DFT results

| formula | symmetry | case | method | remark | result |
|---|---|---|---|---|---|
| gaseous InMe2(OMe) | - | name: methoxodimethylindium | ωB97X-D3(BJ) | - | q$_{Hirshfeld}$(In) 0.66 e; Hirshfeld charge on each CH3 ligand -0.15 e; methoxo ligand charge (Hirshfeld) -0.35 e |
| clean (001) surface of monoclinic HfO$_{2}$ | - | ordered monolayer of the alcohol C8H18O (R-OH → RO* + H*, R = octyl, H* on a surface anion), coverage 3.79 molecules nm⁻², 1 per surface cell | r²SCAN+rVV10 on rev-vdW-DF2 geometries | not checked against measurements | per-molecule reaction energy ΔE$_{r}$ (from the uncoated surface and gaseous reactant, ΔE$_{r}$ < 0 favorable) -2.96 eV |
| amorphous 1:3:6 indium-gallium-zinc oxide | - | O atom (bonded to 1 In, 1 Ga and 1 Zn at 1.78 to 2.08 Å), quenched structure 2, no defects | HSE06 on r²SCAN geometries | such values missed their lab check; a learned potential made the glass | C_Q(¹⁷O) 5.52 MHz |
| MoSi2 | I4/mmm | randomly placed interstitial O atoms, 5.8 per 100 lattice sites | DFT (PBEsol) | - | typical O–O nearest-neighbor distance 3.74 Å; typical separation of O from its nearest Mo neighbour 2.06 Å; typical separation of O from its nearest Si neighbour 1.78 Å; typical Mo–Mo nearest-neighbor distance 3.14 Å; typical separation of Mo from its nearest Si neighbour 2.53 Å; typical Si–Si nearest-neighbor distance 2.58 Å |
| the gas-phase dissociative ionization e⁻ + FeBr(CO)4 → Fe(CO)4 + Br⁺ + 2 e⁻ | - | - | r²SCAN-D4//ωB97X-D3(BJ) | not checked against measurements; a ground state's spin is unsure | reaction threshold energy from thermochemistry at 0 K 14.47 eV |
| amorphous 1:4:1 indium-gallium-zinc oxide | - | Zn atom (bonded to 5 O; 3.78 Å from the defect) at an O vacancy (charge +2; the missing O was bonded to 2 In and 1 Ga; nearest metals Ga at 2.2 Å, In at 2.5 Å, In at 2.6 Å, Ga at 3.1 Å and In at 3.4 Å) | DFT (r2SCAN) | not checked against measurements; a learned potential made the glass; without the cell's charged background, about 0.2 eV higher per unit of positive charge; with the core hole its sign may differ | Zn 1s BE shift (initial state only) vs. mean Zn BE of the defect-free film 0.18 eV; initial-state zinc 1s core-electron binding energy minus that of the same atom without the defect 0.10 eV |
| isolated Ti atom on a suspended pristine 1H-MoSe$_{2}$ monolayer | - | as adsorbed | r²SCAN+rVV10 | - | Bader effective charge of Ti, positive for electron loss 1.03 e; Hirshfeld spin population of Ti, N↑ − N↓ 2.26 μ_B; total spin moment M$_{tot}$ 4 μ_B; nearest-neighbor Ti–Se distance 2.48 Å; nearest-neighbor Ti–Mo distance 3.16 Å |
| amorphous In-Ga-Zn oxide (In:Ga:Zn = 10:1:1) | - | O atom (bonded to 2 In and 1 Zn; 3.42 Å from the defect) at an O vacancy (charge 0; the missing O was bonded to 3 In; nearest metals In at 1.4 Å, In at 2.1 Å, In at 2.2 Å, In at 3.2 Å and In at 3.6 Å) | DFT (r2SCAN) | not checked against measurements; a learned potential made the glass; with the core hole its sign may differ | O 1s BE shift (initial state only) vs. mean O BE of the defect-free film -0.63 eV; initial-state oxygen 1s core-electron binding energy minus that of the same atom without the defect -0.13 eV |
| interstitial H in amorphous In-Ga-Zn oxide (In:Ga:Zn = 1:1:4) | - | mean over sites | DD-PBE0 | a learned potential made the glass; not checked against measurements; some of its traps are shallow in r2SCAN, and may ionise in a larger cell | (+/−) transition level below the conduction band -0.21 eV; E$_{C}$ − ε(+1/-1) after any downhill hop in each charge state -0.23 eV |
| β-Si3N4 | P63/m | Si on N's site next to interstitial H, charge +1, spin 1/2, on the N site with 3 Si at a mean 1.74 Å, about Cs symmetry, nucleus: Si with 1 H at 1.47 Å and 3 Si at 2.19 to 2.36 Å, part of the defect and with the most spin | r²SCAN on HSE06 geometries | this charge is never the stable one; the isotropic part lacks core polarization | Si-29 contact hyperfine constant -286 MHz; ²⁹Si dipolar hyperfine coupling T (A∥ = a$_{iso}$ + 2T) -56.7 MHz |
| dried amorphous SiO2, with strained, exposed Si and 1.4 free OH per nm² | - | C atom (in C2F3O2; bonded to 2 O and C) of reacted CF3COOH (split into C2F3O2 (on Si) and H (on O)), coverage 0.69 per nm² | r²SCAN+rVV10 | one small patch, and a learned potential made the glass; the surface is metastable, as it has a lower form; other products may be lower | smallest bond length d(C–O) 1.20 Å; maximum C–O bond length 1.33 Å; d(C–C) 1.54 Å; height along the surface normal, measured from the adsorbate-free slab's topmost heavy atom 1.0 Å |
| aqueous-phase [Si(C$_{2}$O$_{4}$)$_{2}$(OH)(H$_{2}$O)]− | - | octahedral, singlet, ligand bound by 4 carboxyl O; ligand, in any protonation state: oxalate | ωB97M-V/SMD//B3LYP-D4 with no outer waters | - | E(HOMO) -10.388 eV; LUMO energy (may be a diffuse state) 0.553 eV; continuum solvation energy -280.8 kJ/mol; dipole moment about the center of mass 12.45 D |